Within HSE06, a Ba-on-Hf substitution paired with H at an interstitial site in monoclinic hafnium oxide (space group P2_1/c, no. 14) (net spin moment: 1 μB for charge 0, 0 μB for charge -1, metastable defect configuration for charge -1) (remark: one charge is never the lowest (negative U); such values missed their lab check) is found to have a full width at half maximum of the emission band at 0 K for electron capture at charge 0 of 0.55 eV.
Within HSE06 on r²SCAN geometries, GaP (F-43m) at 6.25% Be occupancy of the Ga site (1.5×10²¹ Be atoms per cm³) (periodic dopants in charge state q = 0, undoped lattice parameters from r2SCAN, w/o SOC) (remark: this method missed its lab check) is found to have a calculated band gap change of the undoped host at the same hole concentration in a jellium background of 0.012 eV, an optical effective mass for the same hole doping modelled by a uniform neutralising background instead of dopants of 0.475 m₀ and an unscreened plasma energy Ep of the host crystal with the same hole density compensated by jellium instead of dopant ions of 2.12 eV.
A C atom (bonded to H and 2 C, and to Zr of the surface) of intact adsorbed MgCp2 on (-111)-oriented monoclinic ZrO2 after surface hydroxylation (4.5 × 10¹⁴ OH/cm² in bridging sites) (θ = 0.75 nm⁻²) was studied in HSE06 ΔSCF on r²SCAN+rVV10 geometries (remark: its lab check passed, but had no case like this; partly dissociated, with a bond stretched by over 18%; a bond of the surface opens), where its C 1s binding energy (referenced to the vacuum level of the adsorbate-free surface, calibrated to one measured line) equals 288.04 eV.
An O atom (bonded to 3 Ga; 2.64 Å from the defect) at an O vacancy holding one H (charge +1; as H on metal; the missing O was bonded to 3 Ga; nearest metals Ga at 1.9 Å, Ga at 2.0 Å, Ga at 2.4 Å, Ga at 2.8 Å and Ga at 3.6 Å) in amorphous Ga2O3 was studied in HSE06 on r²SCAN geometries (remark: such values missed their lab check; a learned potential made the glass), where its nuclear quadrupole coupling constant C_Q of ¹⁷O equals 6.13 MHz.
A W atom (bonded to 6 F, and to F of the surface) of intact adsorbed WF6 on (0001) surface of AlN with three fluorine atoms for every four outermost aluminum atoms (θ = 1.00 nm⁻²) was studied in r²SCAN+rVV10 (remark: the slab has an unscreened polarization field; a bond of the surface opens), where its distance from W to its nearest bonded F neighbour equals 1.80 Å, its maximum bond distance r_max(W–F) equals 2.08 Å, its r(W_ads–F_surf) equals 2.07 Å and its height along the surface normal, measured from the adsorbate-free slab's topmost heavy atom equals 1.4 Å.
GaN (P63mc) with Cl on 1.39% of the N sites (6.1×10²⁰ cm⁻³) (periodic array of neutral dopants, at the undoped r2SCAN lattice, site symmetry 3m) was studied in r²SCAN (remark: not checked against measurements), where its mean radius R1 of the first coordination shell of Cl equals 2.384 Å, its minimum nearest-neighbor bond length d_min of Cl equals 2.374 Å, its longest Cl nearest-neighbor bond length equals 2.413 Å, its displacement of the Cl atom from its ideal lattice site equals 0.04 Å and its mean undoped-host bond length at the substitution site equals 1.948 Å.
Within r²SCAN, the nonpolar orthorhombic Pbcn polymorph of Hf0.5Zr0.5O2 at cation fractions of 12.5% Sc and 6.25% W (unstressed, disorder represented by a single Hf13Zr13Sc4W2O64 quasirandom cell) (remark: not checked against measurements) is found to have a calculated E_gap (counting any defect levels) of 3.29 eV.
AlMe2(OiPr) adsorbed on Ge(100)-(2×1), with one OH and one H on each dimer, and every OH on the same side of the row (coverage 0.78 × 10¹⁴ cm⁻², molecular state) was studied in r²SCAN+rVV10, where its shortest bond length between an Al atom of the adsorbate and an O atom of the surface equals 1.90 Å, its shortest H-bond distance r(H···O), surface-donated equals 1.71 Å, its largest change in Al–O bond distance upon adsorption equals 0.066 Å and its largest change in Al–C bond distance upon adsorption equals 0.035 Å.
The reaction Cu(NMe3)* + NMe3(g) → Cu(NMe3)2* at a top Cu atom (originally bonded to 3 Cl) on CuCl(110) (1.60 nm² cell) was studied in HSE06-D3(BJ)//r²SCAN+rVV10 (remark: not checked against measurements; the whole slab distorted, so it may not be the real surface), where its reaction energy of the ligand's uptake equals -0.71 eV.
the aqueous cleavage of the Si-Si bond of Si(OH)3-SiH2PH2 (a cluster model of phosphorus-doped silicon) by water (associative route in pure H₂O, 3 explicit waters in addition to the reactants) was studied in ωB97M-V/C-PCM//B3LYP-D4 (remark: this method missed its lab check; in ωB97M-V/SMD it lies below a neighboring minimum, so is no barrier from that side), where its first transition-state free energy referenced to the reactants at infinite separation (silicon–oxygen bond formation, 25 °C) equals 54.7 kJ/mol and its G(TS3, 2 H transfers) − ΣG(isolated reactants) at 25 °C equals 71.5 kJ/mol.
An O atom (bonded to 2 Si at 1.60 to 1.64 Å with an angle of 157°; 2.2 Å from the defect's centre; 3.1 Å into the amorphous SiO2 from the interface at the Ga face (0001) of GaN) at an O vacancy (charge 0; 2.5 Å into the amorphous SiO2 from the interface at the Ga face (0001) of GaN) in a stack of SiO2/GaN stack with interfaces on the polar GaN faces was studied in r²SCAN ΔSCF on HSE06 geometries (remark: atoms' shifts narrowly missed their lab check; one small model of the interface), where its XPS binding-energy shift of O 1s from the same atom's defect-free value equals -0.15 eV.
Within r²SCAN, Pt diffusion by exchange with a vacancy in tetragonal iridium oxide (IrO2) (space group P4_2/mnm, no. 136) (on the Ir sublattice, in a pair with one Ir vacancy) (remark: not checked against measurements; a structure wasn't relaxed in its final electronic state; activation energies built on it missed their lab check) is found to have an Em (3D) of 4.88 eV and a peak energy of the highest impurity–vacancy exchange step, measured from the most strongly bound impurity–vacancy pair of 4.09 eV.
Within transition-state theory with Eckart tunneling on PW6B95-D3(BJ)//ωB97X-D3(BJ), the gas-phase abstraction channel Cu(iPr-amd) + O → Cu(CH3CH(CH3)NC(CH2)NCH(CH3)CH3) + OH (iPr-amd: N,N'-diisopropylacetamidinate) (remark: not checked against measurements; in ωB97M-V at 300 °C it's limited by collisions, so only an upper bound; overstated, as the saddle lies below the reactants; the pair may be trapped as a complex) is found to have a log10 k_HPL at 100 °C (k in cm³/molecule/s) of -9.2, a log10 k_HPL at 200 °C (k in cm³/molecule/s) of -9.2, a log10 k_HPL at 300 °C (k in cm³/molecule/s) of -9.1 and a log10 k_HPL at 400 °C (k in cm³/molecule/s) of -9.1.
Within r²SCAN on r²SCAN+rVV10 geometries, the reaction La-O + NH3 → La-NH2 + H-O of one molecule with one La-O bond in amorphous La2Hf2O7 (at one 2.57 Å bond picked as typical, with the attacked La bonded to 6 O, and the leaving O to 4 La at angles of 97°, 98° and 146° to the bond) (remark: the same calculation in r2SCAN+rVV10 missed its lab check on reaction energies; a learned potential made the glass; other bonds change too; the search is unsure in glasses with a metal; the attacked bond doesn't fully break) is found to have an energy change on reaction, starting from the free gas and the gas-free glass (negative when favoured) of 1.13 eV.
Within harmonic transition-state theory on rev-vdW-DF2, the reaction HfH(NH2)CpCl2* → HfH(NH2)Cl2* + (Cp)* on Hf/N-terminated HfN(100) (remark: this method missed its lab check on barriers) is found to have a log10 kf(200 °C) in s⁻¹ of 4.3, a log10 kf(300 °C) in s⁻¹ of 5.8, a log10 kf(400 °C) in s⁻¹ of 6.8 and a log10 of the reverse rate constant in s⁻¹ at 300 °C, per site at unit coverages of 1.9.
An O atom (bonded to 1 Ga and 3 Zn; 3.04 Å from the defect) at interstitial H (charge -1; as a hydroxyl; nearest metals Ga at 2.2 Å, Ga at 2.5 Å, Zn at 2.6 Å, Zn at 2.6 Å and Zn at 2.9 Å) in amorphous gallium zinc oxide with an atomic Ga:Zn ratio of 1:5 was studied in HSE06 on r²SCAN geometries (remark: such values missed their lab check; a learned potential made the glass; it may ionize in a larger cell; metals trap two of the electrons, and in HSE06 such forms are almost never as stable as charge +1), where its nuclear quadrupole coupling constant C_Q of ¹⁷O equals 3.32 MHz.
interstitial H near the interface of Al2O3 on cation-terminated In0.5Ga0.5As(001) (4.3 Å into the In0.5Ga0.5As from interface 1, the upper cation-terminated (001) face of In0.5Ga0.5As against Al2O3, bonded to 1 As at charge +1, bonded to 1 Ga at charge -1) was studied in TASK (remark: one site in one model; its depth differs with its charge; the same calculation in HSE06 missed its lab check), where its effective correlation energy U_eff at charge state 0 equals -0.87 eV.
an additional O atom in a-Ir45Ta55 (in one cell, at the highest saddle of the easiest endless path, with nearby atoms Ta 1.96, Ta 2.00, Ta 2.01, Ir 2.19 Å away, without zero-point energy) was studied in r²SCAN (remark: not checked against measurements; the glass itself settled at a site, which makes this unsure; a most stable site has a host atom moved to another place, and a lower one may have been missed; for H in metallic glasses such barriers are mostly above the measured ones; a learned potential made the glass), where its activation energy for diffusion Qd equals 2.72 eV.
Within LAK on r²SCAN geometries, GaSb (space group F-43m) doped with 5.5×10²⁰ cm⁻³ Cd occupying 3.12% of the Ga sublattice (periodically repeated neutral impurity, at the pure host's r2SCAN+rVV10 lattice constants, SOC not included) (remark: the same calculation in HSE06 missed its lab check) is found to have a calculated Eg(doped) − Eg(undoped), taken between host-like band edges of -0.043 eV.
Within PW6B95-D3(BJ)//ωB97X-D3(BJ), the gas-phase oxidative addition Ir(Me-amd)(CO)2 + SiH2Cl2 → Ir(Me-amd)(SiH2Cl)Cl(CO)2 (Me-amd: N,N'-dimethylacetamidinate) (remark: the same calculation in ωB97M-V missed its lab check on transition metals' reaction enthalpies; the path may end in a higher isomer of the product) is found to have an enthalpy change from reactants to products at 298 K of -33.8 kJ/mol.
a-In-La-O with an In:La atomic ratio of 5:1 was studied in DD-RSH-CAM (Thomas-Fermi range) (remark: a learned potential made the glass; not checked against measurements; this method's gaps are too wide, to judge by measurements on In-Ga-Zn oxides; larger cells give narrower gaps), where its calculated Eg with tail states equals 3.81 eV.
Within HSE06 on r²SCAN geometries, a Zn atom (bonded to 4 O; 3.65 Å from the defect) at interstitial H (charge +1; as a hydroxyl; nearest metals Ga at 2.4 Å, Ga at 2.5 Å, Zn at 2.6 Å, Zn at 2.7 Å and Ga at 2.9 Å) in amorphous In-Ga-Zn oxide (In:Ga:Zn = 1:3:6) (remark: such values missed their lab check; a learned potential made the glass) is found to have a nuclear quadrupole coupling constant C_Q of ⁶⁷Zn of 24.1 MHz.
An O atom (bonded to 1 In and 2 Ga; 3.01 Å from the defect) at an O vacancy holding one H (charge +1; as H on metal; the missing O was bonded to 4 Ga; nearest metals Ga at 1.9 Å, Ga at 2.1 Å, Ga at 2.5 Å, Ga at 2.7 Å and Ga at 3.0 Å) in amorphous indium gallium oxide with an atomic In:Ga ratio of 1:5 was studied in HSE06 on r²SCAN geometries (remark: such values missed their lab check; a learned potential made the glass; the structure isn't a minimum in HSE06; includes a lasting rearrangement of the glass), where its nuclear quadrupole coupling constant C_Q of ¹⁷O equals 5.45 MHz.
Within r²SCAN + one-dimensional multiphonon theory with HSE06 coupling, an As-on-Al substitution in α-alumina (total magnetic moment 1 μB for q = -1 and 0 μB for q = -2) (remark: such values missed their lab check badly, and real capture can be far faster) is found to have a direct NMP electron capture cross section, 300 K, charge state -1 of 3.3e-18 cm².